At the ωB97X-D3(BJ) level, the transition state of the gas-phase ligand exchange SiH2F2 + SiH4 → SiH3F + SiH3F (reaction path with spin multiplicity 1) shows a Si-F distance (forming bond) of 1.90 Å and a Si-F Mayer bond order (forming bond) of 0.49.

At the B3LYP-D4/C-PCM level, the second intermediate of the Si(NH2)3–NHSiF3 cluster (modelling silicon nitride) during aqueous cleavage of its Si–N bond by HF with H3O⁺ (3 further explicit waters, etchant at 1 mol/L, its parts already together, associative path; at this point: adduct) shows a Si-F distance (new bond) of 1.709 Å and an angle between the new bond and the bond to the leaving group of 89 degrees.

At the B3LYP-D4/C-PCM level, the second transition state in the aqueous cleavage of the Si-F bond of Si(OH)3-F by OH⁻ (6 further explicit waters, etchant at 1 mol/L, associative path; at this point: Si-F breaks) shows a Si-F distance (bond to the leaving group) of 2.300 Å and a magnitude of the imaginary frequency of 187 cm-1.

According to ωB97X-D3(BJ), the transition state of the ligand-exchange reaction PtF6 + SiH3N(CH3)2 → Pt(N(CH3)2)F5 + SiH3F in the gas phase (on the triplet potential energy surface, elementary step 2 of 2) has a Si-F distance (bond that the reaction forms) of 1.68 Å and a Si-F Mayer bond order (bond that the reaction forms) of 0.79.